Calculated properties

| Compound | Symmetry | Case | Theory | Remark | Result |
|---|---|---|---|---|---|
| Co$_{4}$Mo$_{4}$Si$_{7}$ | I4/mmm, no. 139 | spin polarization neglected | r²SCAN | - | K$_{0}$ 247 GPa |
| Fe$_{7}$Co$_{3}$ZnGeO$_{16}$ | Cm, no. 8 | - | r²SCAN+U | - | V/N 10.7 Å^3/atom |
| Ti$_{3}$FeN$_{2}$ | P6$_{3}$/mmc, no. 194 | - | PBEsol | the magnetic order is undecided | net magnetic moment μ 0.00 μB per atom |
| PtY$_{2}$Se$_{4}$ | P4/mmm, no. 123 | - | r²SCAN+rVV10 | - | calculated bandgap 0.00 eV |